When C on a Si site at the Si-terminated NiSi2(111)/Ti-terminated TiN(111) coincidence interface (solute on an Si site 0.4 Å from the interface, one per 0.88 nm², 7:12 cell match, 10.9° rotation, TiN strain -2.8% and -2.8%) is calculated with r2SCAN meta-GGA (remark: not checked against measurements; an idealized interface, with no sites tried inside the TiN), the segregation energy from its most stable form, off the lattice sites beside an empty Si site, in bulk NiSi2 (negative if bound) is -1.14 eV.